Task: estimate the r2SCAN result for cubic NbRu$_{2}$Al in Pm$\bar{3}$m.
Answer: formation energy per atom -0.68 eV/atom

Q: What does r2SCAN give for BaFe2SnO6 in P4/mmm?
A: The formation energy per atom is -1.71 eV/atom.